Simulation summary

Calculations on interstitial H near the a-SiO2/a-InGaZnO4 interface in structure model 2 (distance to interface 2 = 4.0 Å, in a-SiO2, CN(O) = 1 at q = +1, CN(Si) = 1 at q = -1) with HSE (remark: one site in one model; this method missed its lab check) yield an isotropic part of the 1H hyperfine tensor at the atom with the largest spin, charge state 0 of 1459.4 MHz. Calculations on interstitial H near the interface of SiO2 on Si(001) (model 3) (5.6 Å into the amorphous SiO2 from interface 1, bonded to 1 O at charge +1, bonded to 1 Si at charge -1) with HSE (remark: one site in one model; this method missed its lab check) yield an isotropic part of the 1H hyperfine tensor at the atom with the largest spin, charge state 0 of 1467.0 MHz. Calculations on hydrogen interstitial close to the amorphous Al2O3/amorphous InGaZn4O7 interface (distance to interface 2 = 1.5 Å, in a-Al2O3, CN(O) = 1 at q = +1, CN(Al) = 2 at q = -1) with HSE (remark: one site in one model; this method missed its lab check) yield an isotropic part of the 1H hyperfine tensor at the atom with the largest spin, charge state 0 of 796.9 MHz. With HSE, we obtain for interstitial H near the interface of Al2O3 on GaN(0001) (4.6 Å into the amorphous Al2O3 from interface 2, the N face, (000-1), of GaN against Al2O3, bonded to 1 O at charge +1, bonded to 1 Al at charge -1) (remark: one site in one model; this method missed its lab check) an isotropic part of the 1H hyperfine tensor at the atom with the largest spin, charge state 0 of 1249.1 MHz. With HSE, we obtain for H interstitial defect in the vicinity of the monoclinic HfO2(001)/a-SiO2 interface (distance to interface 2 = 3.4 Å, in a-SiO2, CN(O) = 1 at q = +1, CN(Si) = 1 at q = -1) (remark: one site in one model; this method missed its lab check) an isotropic part of the 1H hyperfine tensor at the atom with the largest spin, charge state 0 of 1458.2 MHz. Calculations on interstitial H near the interface of amorphous HfO2 on amorphous InGa3Zn2O8 (4.9 Å into the amorphous InGa3Zn2O8 from interface 1, bonded to 1 O at charge +1, bonded to 1 Ga + 1 Zn at charge -1) with HSE (remark: one site in one model; a charge may be bound only by the small cell; this method missed its lab check) yield an isotropic part of the 1H hyperfine tensor at the atom with the largest spin, charge state 0 of 847.6 MHz. With HSE, we obtain for hydrogen interstitial close to the amorphous HfO2/amorphous InGaZn4O7 interface (distance to interface 2 = 5.8 Å, in a-HfO2, CN(O) = 1 at q = +1, CN(Hf) = 2 at q = -1) (remark: one site in one model; this method missed its lab check) an isotropic part of the 1H hyperfine tensor at the atom with the largest spin, charge state 0 of 1292.9 MHz. With HSE, we obtain for hydrogen interstitial close to the amorphous ZrO2/amorphous Al2O3 interface (distance to interface 1 = 3.3 Å, in a-ZrO2, CN(O) = 1 at q = +1, CN(Zr) = 2 at q = -1) (remark: one site in one model; this method missed its lab check) an isotropic part of the 1H hyperfine tensor at the atom with the largest spin, charge state 0 of 1159.1 MHz. With HSE, we obtain for hydrogen interstitial close to the amorphous Al2O3/amorphous InGa3Zn2O8 interface (distance to interface 1 = 0.6 Å, in a-InGa3Zn2O8, CN(O) = 1 at q = +1, CN(Zn) = 1 at q = -1) (remark: one site in one model; this method missed its lab check) an isotropic part of the 1H hyperfine tensor at the atom with the largest spin, charge state 0 of 1176.1 MHz. With HSE, we obtain for interstitial H near the interface of amorphous Al2O3 on β-Ga2O3(-201) (distance to interface 1 = 5.3 Å, in a-Al2O3, CN(O) = 1 at q = +1, CN(Al) = 2 at q = -1) (remark: one site in one model; this method missed its lab check) an isotropic part of the 1H hyperfine tensor at the atom with the largest spin, charge state 0 of 1273.4 MHz.